{"compound": "V2CAs MAX phase", "method": "DFT-r2SCAN", "rms displacement along one axis at 0 K (V) [Å]": 0.038, "rms displacement along one axis at 0 K (C) [Å]": 0.051, "rms displacement along one axis at 0 K (As) [Å]": 0.035}